Simulation summary

Task: estimate the PBEsol on HSE06 geometries result for the hafnium–hafnium complex (Hf(Al)–Hf(Al)) in AlN (charge +1, spin 1/2, about Cs symmetry, nucleus: Al with 4 N at 1.86 to 1.90 Å, 3.15 Å from the atom with the most spin, mean of 2 alike) (remark: the isotropic part lacks core polarization).
Answer: isotropic ²⁷Al hyperfine coupling a 19.3 MHz and axial ²⁷Al hyperfine coupling b (A∥ = a + 2b) 0.83 MHz